Compound & Symmetry & Theory & Atomic volume [Å³/atom] \\
\hline
tetragonal Zr$_2$SnO$_2$ & No. 139 & PBEsol & 15 \\
orthorhombic ThMgCo$_2$ & No. 51 & r2SCAN & 19 \\